First-principles data

orthorhombic scandium(III) selenide (Immm), +1% strain applied along the [010] axis | DFT-PBEsol | strain energy E$_s$: 0.994 meV atom⁻¹ | longitudinal stress in uniaxial tension (+) or compression (−): 1.447 GPa
tetragonal ordered Ta$_{0.5}$Nb$_{2.5}$Ru (I4/mmm) | MS-PBEl | D(E) averaged from about 0.2 eV below to about 0.2 eV above E$_F$: 0.575 states/eV per atom